Crystal, Space group, Case, Theory, Remark, Result
hydroxylated α-Al2O3(0001) (15.3 bridging OH/nm²), -, "C atom (in a molecule with no bond to the surface; bonded to H, 2 C and Ru; one of 4 alike) of intact adsorbed tricarbonyl(1,3-cyclohexadiene)ruthenium, areal coverage of 0.73 per square nanometer", r2SCAN on r2SCAN+rVV10 geometries, -, "ground-state QTAIM charge of C -0.10 e; Bader charge on core-ionised C, counting the hole's positive charge -1.15 e; screening electrons gained by the adsorbate with the core hole (Bader count, which overstates charge transfer) 0.06; initial-state C 1s CLS range over like atoms (max − min) 0.32 eV"
bond scission of adsorbed CH2CHCH2 that gives CH2CHCH* and H* on iridium (100), -, -, rev-vdW-DF2, not checked against measurements, ΔE_r (each adsorbed species calculated separately) -0.36 eV
the first transition state in the aqueous cleavage of the Si-O bond of Si(OH)3-OH by water, -, "4 further explicit waters, in pure water, associative path; at this point: Si-O forms and H transfer", ωB97M-V/SMD//B3LYP-D4, -, Wiberg bond order (WBO) of the silicon–oxygen bond to the leaving group 0.66; IAO net charge q(Si) of the central atom 1.87 e; q_IAO(leaving O) -0.89 e; Wiberg bond index of the forming Si–O bond 0.44
pristine Co(0001), -, "surface Co atom (bonded to H and 9 Co; level with the adsorbate-free surface's top heavy atom; one of 2 alike) beside reacted SiH3Cl (split into ClH2Si (on Co) and H (on Co)), areal coverage of 1.19 per square nanometer", RPBE ΔSCF on r2SCAN+rVV10 geometries, "its lab check passed, but had no case like this; other products may be lower; about the mean of a spin-split line", Co 2p3/2 binding energy shift relative to the substrate peak -0.14 eV
"HF* on O-precovered Ru(0001), 13.8 O nm⁻²", -, supercell area of 1.02 nm², RPBE//rev-vdW-DF2, the same calculation in rev-vdW-DF2 missed its lab check on clean surfaces, adsorbate binding energy (negative = attractive) -0.01 eV; adsorption energy relative to that on the clean surface (positive = destabilized) -0.05 eV
reaction Ni(CH2CHCH2)Cp(g) + 5 AlH3(N(CH3)3)(g) → NiAl3(s) + AlH2Cp(g) + AlH2(CH2CHCH2)(g) + 5 N(CH3)3(g) + 11/2 H2(g), -, -, rev-vdW-DF2, "this method missed its lab check, putting depositions too far uphill", electronic reaction energy ΔE_r -0.70 eV; reaction free energy at 200 °C with each gas at 1 bar -4.99 eV; reaction free energy at 300 °C with each gas at 1 bar -5.80 eV; reaction free energy at 400 °C with each gas at 1 bar -6.63 eV
SiF4 precursor or reactant on an unpassivated β-Ga2O3(010) surface, -, "adsorbed as the whole molecule, 0.73 per square nanometre", HSE06-D3//r2SCAN+rVV10, "not checked against measurements; the surface is metastable, as it has a lower form; at best metastable, as a reacted form is lower in r2SCAN+rVV10", "electronic adsorption energy ΔE_ads, exothermic negative -2.15 eV"
non-crystalline In-Ga oxide of metal composition In:Ga = 2:1, -, "O atom (bonded to 3 In and 1 Ga; 3.28 Å from the defect) at interstitial H (charge -1; as a hydroxyl; nearest metals In at 2.1 Å, In at 2.4 Å, In at 2.4 Å, In at 2.7 Å and In at 2.8 Å)", HSE06 on r2SCAN geometries, "such values missed their lab check; a learned potential made the glass; the structure isn't a minimum in HSE06; it may ionize in a larger cell; metals trap two of the electrons, and in HSE06 such forms are almost never as stable as charge +1", ¹⁷O quadrupole coupling C_Q (eQV_zz/h) -1.97 MHz
TaN, "P-6m2, No. 187", "Be impurity, chemical-potential range limited by precipitation of the pure elements or by vacancies forming spontaneously, without other compounds as competing phases", r²SCAN, not checked against measurements, "activation energy for interstitial diffusion at equilibrium under Ta-rich conditions, referenced to the most stable site 4.45 eV; activation energy for interstitial diffusion at equilibrium under N-rich conditions, referenced to the most stable site 6.67 eV"
In3AlAs4, "P-43m, No. 215", "Nb incorporated on the In sublattice (NbIn), chemically ordered alloy, elemental reservoirs (Δμ_i = 0 for all species)", r2SCAN+rVV10 with HSE06 band edges, not checked against measurements, formation energy with the Fermi level at midgap 1.35 eV; thermodynamically stable charge state at E_F = E_VBM + E_g/2 1 e
clean Cu2O(111) slab, -, "band of the Cu-O stretch of O bonded to three Cu and Hf (mixed with the antisymmetric Hf-O stretch of O bonded to three Cu and Hf; the lower in wavenumber of 2 such; one mode per cell) at the reacting site after the step HfCl4 → HfCl3* + Cl*, 1.2 nm² surface cell", rev-vdW-DF2, another termination may be more stable; the product may have lower forms, average interatomic distance in the bonds that stretch 1.909 Å
reaction Al(acac)I2* → AlI2* + acac* on Al/Cu-terminated η2-CuAl(001) (axes b < c < a), -, acac: acetylacetonate, rev-vdW-DF2, -, "r(Al···O) of the scissile bond in the transition structure 2.96 Å; imaginary frequency of the transition state (magnitude, rigid slab) 45 cm^-1; Q_ads^TS (Bader, net) -0.95 e; ΔZPE‡ (forward) -0.01 eV"
Os, P63/mmc, dissolved Ir, RPBE on r2SCAN geometries, the same calculation in r2SCAN missed its lab check on differences between solutes, "equilibrium activation enthalpy of vacancy-assisted diffusion, with its most stable site as the zero of energy 5.91 eV"
unsupported monolayer h-BN, -, "one impact of a neutral 5 eV H atom, incident along the normal, on a line that passes 0.71 Å from B at the top and 0.73 Å from N at the top, slab at 0 K, at the moment of the greatest force on the projectile", r2SCAN molecular dynamics, "one trajectory, not a mean", "force felt by the impacting particle 14.8 eV/Å; instantaneous distance of the projectile from the nearest boron atom 0.95 Å; depth z of the projectile (z = 0 at the topmost host atom, z > 0 below) -0.63 Å; kinetic energy E_kin of the bombarding particle 0.11 eV"
amorphous oxide with a metal composition of In:Ga:Zn = 2:3:1, -, "Ga atom (bonded to 4 O; 3.50 Å from the defect) at an O vacancy (charge 0; the missing O was bonded to 2 In, 1 Ga and 1 Zn; nearest metals In at 1.9 Å, Ga at 2.2 Å, Zn at 2.4 Å, In at 2.8 Å and Ga at 3.5 Å)", LAK on r2SCAN geometries, such values missed their lab check; a learned potential made the glass, nuclear quadrupole coupling constant C_Q of ⁷¹Ga 13.9 MHz
surface reaction BH3(ads) + Cl(ads) → BH2(ads) + HCl(ads) on W(110), -, -, harmonic transition-state theory on rev-vdW-DF2, this method missed its lab check on barriers, "log10 of the forward rate coefficient in s⁻¹ per surface site at 200 °C, for unit coverages of the reactants -8.9; log10 of the forward rate coefficient in s⁻¹ per surface site at 300 °C, for unit coverages of the reactants -4.7; log10 of the forward rate coefficient in s⁻¹ per surface site at 400 °C, for unit coverages of the reactants -1.7; lg(k_rev/s⁻¹) at 300 °C, site-normalised, unit coverages 11.4"
4H-SiC, -, "Be incorporated on the C sublattice (BeC), 4H polytype, charge -2, on the C site with 4 Si at 1.89 Å, atom: C with 4 Si at 1.84 to 1.91 Å, 3.1 Å from the defect", HSE06 ΔSCF on r2SCAN geometries, "such values missed their lab check; metastable, as the same atoms form a lower defect", C 1s core-level shift relative to the same site in the perfect crystal -0.99 eV; ΔE_B(C 1s) relative to the perfect-crystal C site average -0.97 eV
"Ca-Ti co-doped h-BN-like Al0.67Sc0.33N (8.33% Ca, 8.33% Ti of cation sites), constrained to be planar", -, "stress-free, Al24Sc16Ti4Ca4N48 SQS supercell, one configuration", DFT-LDA, not checked against measurements, relative energy with respect to the wurtzite phase 14.0 meV per formula unit
amorphous SiOₓ with x = 1.75 (modelled as Si40O70), -, "reaction Si-O + HCl → Si-Cl + H-O of one molecule with one Si-O bond, at one 1.62 Å bond picked as typical, with the attacked Si bonded to 4 O, and the leaving O to 2 Si at an angle of 127° to the bond", PBE0-D3(BJ) on r2SCAN+rVV10 geometries, "barely checked against measurements; the glass is a bond-switching model; probably about 0.2 eV too low, to judge by coupled cluster on molecules", relative TS energy ΔE_TS (w.r.t. the gas-phase reactant and guest-free glass) 1.66 eV; activation energy relative to the molecule's lowest-energy state next to the bond 1.88 eV
cubic diamond (C), -, "Zr on a lattice site (ZrC), charge -1, spin 1/2, about D2d symmetry, nucleus: C with 4 C at 1.54 to 1.55 Å, 4.37 Å from the atom with the most spin, mean of 8 alike", r2SCAN on HSE06 geometries, -, net unpaired spin inside the atomic Voronoi polyhedron 0.005 electrons
gas-phase dissociative electron attachment e⁻ + TeH(NEt2) → Te(NEt2) + H⁻, -, -, ωB97M-V//ωB97X-D3(BJ), not checked against measurements, 0 K thermochemical limit for the reaction 1.73 eV
non-crystalline In-Ga oxide of metal composition In:Ga = 1:1, -, "O atom (bonded to 1 In and 2 Ga; 3.41 Å from the defect) at interstitial H (charge -1; as H on metal; nearest metals Ga at 1.5 Å, Ga at 2.6 Å, Ga at 2.9 Å, In at 2.9 Å and Ga at 3.0 Å)", LAK on r2SCAN geometries, such values missed their lab check; a learned potential made the glass; usually not the lowest form at this charge; includes a lasting rearrangement of the glass, ¹⁷O quadrupole coupling C_Q (eQV_zz/h) 4.30 MHz
bare Ta(110), -, "reaction Cl* + AlMe2* → AlMe2Cl (ligand's removal by a reducing agent's fragment; following AlMe2Cl → AlMe2* + Cl*; the grafted Al is bonded to four Ta of the surface), 1.23 nm² cell", RPBE//r2SCAN+rVV10, not checked against measurements; the starting surface has a lower form, "energy change of reaction, final state = separated products 1.76 eV"
nitrided SiO2/Si(001), -, O atom (bonded to 1 P at 1.63 Å and 1 Si at 1.63 Å with an angle of 126°; bonded to the added P; 4.4 Å into the amorphous SiO2 from the other interface) at a Si dangling bond (backed by three O) with P in place of the Si (charge 0; 5.9 Å into the amorphous SiO2 from the interface) in a stack, HSE06 ΔSCF, atoms' shifts narrowly missed their lab check; one small model of the interface, O 1s core-level shift relative to the same atom in the defect-free structure 0.08 eV